First-principles data

| Compound | Symmetry | Case | Method | Remark | Surface energy [J m⁻²] |
|---|---|---|---|---|---|
| α-MoB2 | P6/mmm | (11-20) surface, 7.5 Å film | r2SCAN | - | 2.33 |
| Ca2PbO4 | Pbam | (010) surface, 19.8 Å film | PBE+D3 | doubtful: it includes the strain energy of another functional's geometry | 1.36 |